When La2SiO4 in P21, monoclinic is calculated with DFT-r2SCAN, the ΔHf is -3.24 eV/atom. We ran DFT-r2SCAN on Ir2FeGa intermetallic in P4/mcc, tetragonal and found that its maximum on-site magnetic moment is 3.39 Bohr magnetons, its volume magnetization μ0M is 0.00 T, its spin polarization ratio at the Fermi energy (absolute value) is 0.00 % and its FM stabilisation energy against the most favourable competing order is -65 meV per magnetic atom.